Compound  Space group  Case  Method  Remark  Electron work function [eV]
Ca1 In1 N1 Sr1 (001) surface  Cmcm  d_slab = 7.4 Å  DFT (r2SCAN)  -  3.10
Ga1 Sn2 Y6 (10-10) surface  P-62m  d_slab = 7.1 Å  DFT (r2SCAN)  -  3.08
PtSi2  Pnnm  (110) surface, 12.3 Å film  TM  -  4.59
Hf1 Sb1 Ti2 (001) surface  Cmcm  d_slab = 7.8 Å  MS1  -  3.93
Cl4 Pa1  -  thin (001)-oriented layer, roughly 8 Å in thickness, outermost Cl sites occupied by F  DFT (PBEsol)  doubtful  4.90
Sb5 Sc1 Se6 Te3  -  point defect P(Te) (site 3 of 3) in a sheet, 1 out of 9  AM05  doubtful  4.85
Al1 Pd5 Zn4 (110) surface  P4/mmm  d_slab = 8.6 Å  DFT (r2SCAN)  -  4.75
Co3 Fe1 (10-10) surface  P-3m1  d_slab = 8.5 Å  DFT (PBEsol)  doubtful  4.83
WCr3  -  (110) film, about 8 Å thick, with Mo for the outermost Cr  DFT-LDA  -  5.22
Au3 In2 Sn1  -  thin (010)-oriented layer, thickness: approx. 8 Å, indexing: ordered cell, substitution: Ag for outermost In  DFT (r2SCAN)  -  4.43
La3 Rh1 Se2 (110) surface  I4/mmm  d_slab = 12.1 Å  HSEsol  -  2.77
Ag1 Mg3 Sr4  -  thin (110)-oriented layer, ca. 11 Å thick, in the ordered crystal's own setting  DFT (r2SCAN)  -  2.77